Computed values

LuHfN2 (R-3m); r2SCAN, with independent particles; film's extinction coefficient k at 193 nm: 1.17; film's refractive index n at 193 nm: 2.45; thickness for an optical density of 3 at 193 nm: 89 nm
ZrY₃O (No. 123); r2SCAN, with independent particles; film's extinction coefficient k at 193 nm: 1.56; film's refractive index n at 193 nm: 1.38
cubic perovskite VSrO₃; r2SCAN, with independent particles; film's extinction coefficient k at 193 nm: 0.77; film's refractive index n at 193 nm: 1.78
rhombohedral Al₄C₃; r2SCAN with the gap of HSE06, with independent particles; film's extinction coefficient k at 193 nm: 2.26; film's refractive index n at 193 nm: 2.94